LiCdPS4 [I-4] by an optimally tuned hybrid with spin-orbit coupling => calculated energy gap 4.80 eV
Ge₂ICl₇ [#160] by rev-vdW-DF2 => formation energy per atom -0.91 eV per atom
MgZrN₂ [#141] by r2SCAN => electron density-of-states effective mass 0.40 m₀, lightest principal electron mass 0.21 m₀, heaviest principal electron mass 1.51 m₀, energy of the next band above the CBM at the same k-point, relative to the CBM 2.16 eV, density of states effective mass of holes m_dh 1.30 m₀, lowest hole effective mass in any crystal direction 0.52 m₀
β-tin monoselenide by r2SCAN+rVV10 => volumetric mass density 6.21 g/cm^3, formation energy ΔE_cp relative to the most competing phases 20 meV/atom, cohesion energy 3.54 eV per atom [observed: SnSe (Pnma): cohesive energy = 619 kJ/mol (heats of formation); SnSe (orthorhombic distorted rock salt, Pnma): density = 6.18 g/cm³ (300 K)]